Calculations on the aluminum interstitial (Al_i) in 4H-silicon carbide (4H polytype, +1 charge state, defect concentration 1×10²⁰ cm⁻³, free-carrier scattering neglected, RTA at 300 K) with PBEsol (partly with r2SCAN force constants) + T-matrix and Boltzmann transport (remark: the same calculation in r2SCAN missed its lab check on dopants that give free carriers; the defect's scattering is probably a little low; from a small supercell, whose images affect the defect strongly) yield a phonon frequency at 50% cumulative lattice thermal conductivity of 2.6 THz and a phonon mean free path (MFP) at which cumulative κ reaches 50% of the total of 1700 nm.